Simulation summary

Within PBE, Hf2ZrCN2 (space group P-3m1) is found to have a unit-cell edge length a of 3.254 Å, a unit-cell parameter c of 7.960 Å, a mass per unit volume of 11.11 g cm⁻³, a mean nearest-neighbor separation of 2.297 Å and a shortest interatomic distance of 2.291 Å. Within PBEsol, ordered InP0.4As0.6 (space group R3m) is found to have a unit-cell edge length a of 4.245 Å, a unit-cell parameter c of 51.99 Å, a mass per unit volume of 5.286 g cm⁻³, a mean nearest-neighbor separation of 2.581 Å and a shortest interatomic distance of 2.550 Å. Fe5Co4Ni (space group Cmmm) was studied in PBEsol, where its unit-cell edge length a equals 3.941 Å, its b-axis lattice constant equals 19.68 Å and its unit-cell parameter c equals 2.830 Å. ordered CsMg0.5Zn0.5F3 (space group Fm-3m) was studied in r2SCAN, where its unit-cell edge length a equals 8.403 Å.